Calculated properties

Formula	Symmetry	System	Method	max. atomic spin moment ms [μB]
Sr2AuSb	Fm-3m	neutral Au vacancy, 32-atom cell	DFT (r2SCAN)	0.051